formula	symmetry	system	theory	remark	substitution energy E<sub>sub</sub> [eV]
AgSe<sub>2</sub>NbO<sub>7</sub>	No. 63	selenium-site gallium (Ga<sub>Se</sub>), site fraction 1/8	rVV10	-	-1.11
Cu2ZnGeTe4	I-42m	Re substituting for Ge, 1 in 5	r2SCAN+D3(BJ)-ATM	-	2.30
HfCo<sub>5</sub>	No. 216	cobalt-site nickel (Ni<sub>Co</sub>) (16-fold site), site fraction 1/20	SevenNet-l3i5 (machine-learned potential)	-	-0.03
LaYCu<sub>2</sub>O<sub>2</sub>Te<sub>2</sub>	No. 99	tellurium-site bromine (Br<sub>Te</sub>) (site 1 of 2), site fraction 1/8	DFT (r2SCAN)	-	0.08
SrPdZnGa	No. 160	strontium-site barium (Ba<sub>Sr</sub>), site fraction 1/8	DFT (r2SCAN)	-	0.12
ScRh<sub>2</sub>Ni	No. 123	rhodium-site iridium (Ir<sub>Rh</sub>), site fraction 1/16	PET-OMat-S (machine-learned potential)	-	-0.04
La<sub>4</sub>SiAs<sub>2</sub>Se	No. 10	silicon-site phosphorus (P<sub>Si</sub>), site fraction 1/4	r2SCAN+SOC	doubtful: it includes the strain energy of another functional's geometry	-2.46
MgCuIn<sub>4</sub>	No. 140	magnesium-site silver (Ag<sub>Mg</sub>), site fraction 1/4	SevenNet-l3i5 (machine-learned potential)	-	0.07
Zr5AlSb3	P63/mcm	Hg substituting for Al, 1 in 4	DFT (PBEsol)	-	0.33
LaAg8Te6	R-3	Au substituting for Ag (7-fold site), 1 in 16	r2SCAN+rVV10	-	0.13
Ti<sub>2</sub>InN MAX phase	-	titanium-site iron (Fe<sub>Ti</sub>), site fraction 1/16	DFT-LDA	doubtful: it includes the strain energy of another functional's geometry	2.84
KLaSiSe<sub>4</sub>	No. 4	silicon-site indium (In<sub>Si</sub>), site fraction 1/4	PET-OMat-S (machine-learned potential)	-	1.08